Simulation summary

- CaMgTeSe [P6₃mc, #186]: HSE06 calculated lowest direct bandgap 2.70 eV, calculated SOC-corrected band gap 2.23 eV